Computed values

| compound | symmetry | case | theory | remark | electron effective mass m* [m₀] |
|---|---|---|---|---|---|
| monoclinic InAl3N4 | Cm | - | PBEsol | - | 0.24 |
| Li4SrTe2Br2 | P4/mmm | - | PW91 | - | 0.30 |
| WMoO6 | Amm2 | at 4.5 GPa | PBE | doubtful | 0.43 |
| tetragonal magnesium zirconate | P4mm | - | PBE+D3(BJ) | - | 0.47 |
| alpha-quartz GeO2 | P3221 | - | LDA | - | 0.38 |
| indium monosulfide | - | sheet, -0.5% in-plane biaxial strain | PBE | - | 0.40 |
| trigonal ScCu2GaO4 | P-3m1 | - | PBE | - | 0.47 |
| orthorhombic CdHg2Zn2S5 | Imm2 | - | LDA | - | 0.06 |
| rhombohedral SrAl2ZrO6 | R32 | - | PBE | - | 1.69 |
| monoclinic MgZn4O5 | C2/m | [001] axis strained uniaxially by +1.5% | r2SCAN+D4 | - | 0.25 |
| tetragonal MgSnZn2O4 | P-42m | [001] axis strained uniaxially by -1.6% | PBE+D3 | - | 0.40 |
| ScBN2 | P3m1 | - | LDA+SOC | doubtful | 0.91 |
| monoclinic ruthenium tetroxide | C2/c | pressurized to 6 GPa | LDA | - | 1.66 |
| rhombohedral Al5Cl9 | R-3c | pressurized to 6 GPa | r²SCAN | - | 0.45 |
| YIn2N3 | Immm | on the lattice of YSc2N3 | PBE | - | 0.12 |
| ZrSn2S3Se3 | - | sheet | LDA | - | 0.39 |
| monoclinic GeSiO4 | P2_1 | - | LDA | - | 0.54 |
| SnZrTi2O8 | Pmm2 | - | RPBE | - | 0.97 |
| rhombohedral Zn5Se2Te3 | R3m | - | PBE | - | 0.08 |
| SrCaTi2O6 | P4/mmm | - | r²SCAN | - | 0.59 |
| cubic Na2PdF6 | Fm-3m | - | LDA | - | 1.23 |
| rhombohedral PbSi5C4Ge2 | R3 | - | mBJ | - | 0.63 |
| trigonal InGa3Se3S | P3m1 | -1% biaxial strain parallel to (0001) | optB88-vdW | - | 0.12 |
| cubic scandium fluoride | - | - | PBE | doubtful | 1.66 |